r2SCAN+rVV10 predicts that CsAgGa₂Cl₈ (P3̄, trigonal) has a cesium electric field gradient (Vzz) of 1.32 ×10²¹ V/m², an EFG asymmetry (Cs) of 0.00, an unsigned quadrupole coupling constant (QCC) of Cs of 0.109 MHz, a frequency of the uppermost Cs NQR line of 0.023 MHz, a silver electric field gradient (Vzz) of -0.73 ×10²¹ V/m² and an EFG asymmetry (Ag) of 0.00. r2SCAN+rVV10 shifted to the HSE06 gap predicts that Rb₃Ac₂NpS₆ (C2/m, monoclinic) has a refractive index at 589 nm normal to the ab plane of 2.08, a RI at 589 nm (vibration direction 15° from a) of 2.33 and an index of refraction at 589 nm along a principal axis tilted 15° from b of 2.33.